First-principles data

tetragonal intermetallic Nb2Co in I4/mcm, #140, (101) face, 9.6 Å film | r2SCAN | density of electronic states g(E) within roughly 0.2 eV on either side of the Fermi level 1.067 states/eV per atom
hexagonal calcium tungsten nitride (Ca3WN3) in P6_3/m, #176, (0001) face, 5.0 Å film | r2SCAN | density of electronic states g(E) within roughly 0.2 eV on either side of the Fermi level 0.670 states/eV per atom
1T-tantalum disulphide in P-3m1, #164, free-standing 2D crystal, 2 layers | rev-vdW-DF2 | density of electronic states g(E) within roughly 0.2 eV on either side of the Fermi level 0.522 states/eV per atom
Nb5Pd2 in I4/mmm, (100) surface, 4.9 Å film | r2SCAN | density of electronic states g(E) within roughly 0.2 eV on either side of the Fermi level 0.829 states/eV per atom
Au2Zn2In in P4/mbm, (100) surface, 7.8 Å film | HSE06 | density of electronic states g(E) within roughly 0.2 eV on either side of the Fermi level 0.280 states/eV per atom
orthorhombic intermetallic CuZn3Ga in Cmcm, #63, (100) face, 8.6 Å film | r2SCAN+D3(BJ)-ATM (remark: doubtful) | density of electronic states g(E) within roughly 0.2 eV on either side of the Fermi level 0.316 states/eV per atom
tetragonal intermetallic VW3Cr4 in P4/mmm, #123, (110) face, 10.5 Å film | BEEF-vdW | density of electronic states g(E) within roughly 0.2 eV on either side of the Fermi level 0.895 states/eV per atom
tetragonal intermetallic LaY3Ag2 in P4/mmm, #123, (110) face, 10.1 Å film | vdW-DF3-opt1 | density of electronic states g(E) within roughly 0.2 eV on either side of the Fermi level 1.171 states/eV per atom
Ti2N in P-31m | LDA | density of electronic states g(E) within roughly 0.2 eV on either side of the Fermi level 0.869 states/eV per atom
orthorhombic yttrium manganese silicide (YMn4Si2) in Cmmm, #65 | r2SCAN | density of electronic states g(E) within roughly 0.2 eV on either side of the Fermi level 0.601 states/eV per atom
orthorhombic strontium copper oxide (Sr2Cu3O5) in Cmmm, #65, (100) face, 7.8 Å film | PBEsol | density of electronic states g(E) within roughly 0.2 eV on either side of the Fermi level 0.768 states/eV per atom
tetragonal scandium bismuth telluride (Sc5Bi4Te) in I4/m, #87 | r2SCAN+SOC | density of electronic states g(E) within roughly 0.2 eV on either side of the Fermi level 0.330 states/eV per atom
tetragonal intermetallic ScAg8 in I4/mmm, #139 | TASK | density of electronic states g(E) within roughly 0.2 eV on either side of the Fermi level 0.397 states/eV per atom
tetragonal lanthanum copper phosphide (LaCu2P2) in I4/mmm, #139 | r2SCAN | density of electronic states g(E) within roughly 0.2 eV on either side of the Fermi level 0.318 states/eV per atom
monoclinic Ir2O2F3 in C2/c, #15, (001) face, 13.6 Å film | BEEF-vdW | density of electronic states g(E) within roughly 0.2 eV on either side of the Fermi level 0.563 states/eV per atom
rhombohedral CuGePSe in R3m, #160, (11-20) face, 5.8 Å film | HSE06 | density of electronic states g(E) within roughly 0.2 eV on either side of the Fermi level 0.307 states/eV per atom
Co3Si in Cmcm | r2SCAN+SOC | density of electronic states g(E) within roughly 0.2 eV on either side of the Fermi level 0.435 states/eV per atom | maximum site-projected spin moment 1.840 μ_B | largest orbital moment magnitude on any atom 0.068 μ_B
hexagonal titanium cobalt sulfide (Ti6CoS2) in P-62m, #189 | HSE06 | density of electronic states g(E) within roughly 0.2 eV on either side of the Fermi level 0.391 states/eV per atom
hexagonal scandium zinc aluminum germanide (Sc3ZnAl3Ge2) in P-62m, #189, (10-10) face, 11.7 Å film | HISS | density of electronic states g(E) within roughly 0.2 eV on either side of the Fermi level 0.228 states/eV per atom
intermetallic WCo2Ni, (100)-oriented film, about 9 Å thick ({110} on the underlying tetragonal axes), with Pt for the outermost Co | LDA | density of electronic states g(E) within roughly 0.2 eV on either side of the Fermi level 1.131 states/eV per atom
La2RuIr3 in P63/mmc, (10-10) surface, 14.1 Å film | r2SCAN | density of electronic states g(E) within roughly 0.2 eV on either side of the Fermi level 0.821 states/eV per atom
monoclinic intermetallic MgLa2Pt2Al3 in Cm, #8, (010) face, 10.8 Å film | PBEsol | density of electronic states g(E) within roughly 0.2 eV on either side of the Fermi level 0.650 states/eV per atom
cubic intermetallic Ir2ZnAl in Fm-3m, #225, (110) face, 12.7 Å film | PBEsol (remark: doubtful) | density of electronic states g(E) within roughly 0.2 eV on either side of the Fermi level 0.579 states/eV per atom
WPt2Ni2 in C2/m | optB88-vdW | density of electronic states g(E) within roughly 0.2 eV on either side of the Fermi level 0.785 states/eV per atom